Computed values

Q: What does HSE06 at r2SCAN's lattice give for F at an interstitial site in Si (C2-symmetric defect with net charge +1)?
A: The mean distance from F to 2 Si neighbours (for the defect's F, 64-site cell, one k-point) is 1.742 Å.